Calculated properties

cubic InAlO3 (space group Pm-3m) / r2SCAN / density of states within about 0.2 eV of the Fermi level 0.183 states/eV per atom
monoclinic Ni4Si3Ge (space group Pm), -0.75% (010) biaxial strain / PBE / density of states within about 0.2 eV of the Fermi level 0.286 states/eV per atom / energy relative to the unstrained cell 0.739 meV/atom / mean in-plane stress, positive in tension -1.062 GPa
hexagonal CoAg (space group P-6m2) / PBE / density of states within about 0.2 eV of the Fermi level 1.077 states/eV per atom / mean Fermi velocity 3.214 10⁵ m/s / spin polarisation near the Fermi level -72.63 % / largest spin moment on one atom 1.763 μB
MnP-type WP, +0.5% uniaxial deformation along [100] / r2SCAN / density of states within about 0.2 eV of the Fermi level 0.377 states/eV per atom
cubic SiNi3 (space group Pm-3m) / WC (remark: doubtful) / density of states within about 0.2 eV of the Fermi level 0.453 states/eV per atom
trigonal Ge2SbGaTe5 (space group P3m1) / vdW-DF-cx / density of states within about 0.2 eV of the Fermi level 0.303 states/eV per atom
NiCu2Ru (space group P4/mmm) / PBEsol / density of states within about 0.2 eV of the Fermi level 1.473 states/eV per atom / spin polarisation near the Fermi level -43.08 % / largest spin moment on one atom 0.722 μB
beta-NiMn / LDA / density of states within about 0.2 eV of the Fermi level 0.727 states/eV per atom / mean Fermi velocity 3.727 10⁵ m/s / spin polarisation near the Fermi level -64.88 % / largest spin moment on one atom 3.574 μB
monoclinic GaVS2Se2 (space group Pm), +1.2% [001]/[010] shear strain / PBE+D3(BJ) / density of states within about 0.2 eV of the Fermi level 0.484 states/eV per atom / spin polarisation near the Fermi level 17.41 % / energy relative to the unstrained cell 0.298 meV/atom / shear stress 0.403 GPa
Fe2NiNO (space group I4mm), -2.4% biaxial strain in the (100) plane / PBE / density of states within about 0.2 eV of the Fermi level 0.876 states/eV per atom / spin polarisation near the Fermi level -52.17 % / largest spin moment on one atom 3.408 μB / energy relative to the unstrained cell 11.43 meV/atom / mean in-plane stress, positive in tension -7.059 GPa
cubic MoRu2Al (space group Fm-3m), at 3 GPa / PBEsol / density of states within about 0.2 eV of the Fermi level 0.880 states/eV per atom / mean Fermi velocity 2.563 10⁵ m/s
cubic TiWRh4 (space group F-43m), in the unit cell of TiWCo4 / PBE / density of states within about 0.2 eV of the Fermi level 1.124 states/eV per atom
NbMoGe2Si2 (space group F222), -0.75% uniaxial strain along [100] / r2SCAN / density of states within about 0.2 eV of the Fermi level 0.418 states/eV per atom / energy relative to the unstrained cell 0.872 meV/atom / uniaxial stress, positive in tension -2.456 GPa
orthorhombic AuTe2I (space group Pmma), -2.4% uniaxial deformation along [010] / PBEsol (remark: doubtful) / density of states within about 0.2 eV of the Fermi level 0.100 states/eV per atom
orthorhombic ZrTa3Si4 (space group Pmm2) / PBE / density of states within about 0.2 eV of the Fermi level 0.438 states/eV per atom
cubic LiTiPt2 (space group Fm-3m) / PBEsol / density of states within about 0.2 eV of the Fermi level 0.668 states/eV per atom / mean Fermi velocity 5.215 10⁵ m/s
rock-salt ZrN (space group Fm-3m) / PBE+SOC / density of states within about 0.2 eV of the Fermi level 0.339 states/eV per atom / mean Fermi velocity 9.983 10⁵ m/s
orthorhombic RuNbO4 (space group Cmmm) / r²SCAN+rVV10 / density of states within about 0.2 eV of the Fermi level 0.376 states/eV per atom / spin polarisation near the Fermi level -68.70 % / largest spin moment on one atom 1.020 μB
orthorhombic NiCoB2 (space group Pmn2_1) / PBE / density of states within about 0.2 eV of the Fermi level 0.465 states/eV per atom
monoclinic Sn2SSe (space group C2/m), in the unit cell of Ge2SSe / PBEsol (remark: doubtful) / density of states within about 0.2 eV of the Fermi level 0.103 states/eV per atom
D022 TaAl3, -2% uniaxial deformation along [001] / LDA / density of states within about 0.2 eV of the Fermi level 0.144 states/eV per atom / energy relative to the unstrained cell 5.529 meV/atom / uniaxial stress, positive in tension -5.781 GPa / mean Fermi velocity 3.375 10⁵ m/s
orthorhombic MoGeSi (space group Cmcm), +2% biaxial strain parallel to (010), zero out-of-plane strain / r²SCAN+rVV10 (remark: doubtful) / density of states within about 0.2 eV of the Fermi level 0.095 states/eV per atom
tetragonal YRh2Si2 (space group I4/mmm) / revTPSS / density of states within about 0.2 eV of the Fermi level 0.408 states/eV per atom
RhAl (space group P3m1), on the lattice of RhCo / PBEsol / density of states within about 0.2 eV of the Fermi level 0.641 states/eV per atom / mean Fermi velocity 5.001 10⁵ m/s / Drude plasma energy (mean over directions) 6.888 eV / Drude plasma energy (in the basal plane) 7.793 eV / Drude plasma energy (along c) 4.568 eV / resistivity times mean free path, ρλ (mean over directions) 6.838 10⁻¹⁶ Ω m²